First-principles data

Compound  Case  Functional  Remark  Result
α-cristobalite SiO2(101) with 4.9 single silanols per nm²  reaction O-Al(OH)(OiPr)* + H2O → O-Al(OH)2* + iPrOH (co-reactant's ligand exchange; following O-H* + AlMe2(OiPr) → O-AlMe(OiPr)* + CH4 and then O-AlMe(OiPr)* + H2O → O-Al(OH)(OiPr)* + CH4; the grafted Al is bonded to one O and one OH of the surface), 1.63 nm² cell  r2SCAN+rVV10  -  d_Al–O (newly formed bond, final state) 1.70 Å; d_H–O (newly formed bond, final state) 0.97 Å
monoclinic HfO2  complex formed by a Mg atom occupying a Hf lattice site and a S atom occupying an O lattice site, defect charge 0, O site with CN = 3, host d(O–Hf) = 2.04–2.14 Å  r2SCAN meta-GGA  such values missed their lab check  initial-state ΔEB(O 1s), defective minus perfect crystal, for a single atom 3.2 Å from the defect centre (highest signed value of 3 site types there) 0.12 eV; O 1s XPS binding energy shift from the pristine host (initial-state approximation, one atom 3.3 Å away from the defect center) 0.26 eV; O 1s XPS binding energy shift from the pristine host (initial-state approximation, one atom 3.4 Å away from the defect center) 0.00 eV; O 1s XPS binding energy shift from the pristine host (initial-state approximation, one atom 3.6 Å away from the defect center) -0.40 eV; O 1s XPS binding energy shift from the pristine host (initial-state approximation, one atom 3.8 Å away from the defect center) -0.08 eV; O 1s XPS binding energy shift from the pristine host (initial-state approximation, one atom 4.7 Å away from the defect center) 0.32 eV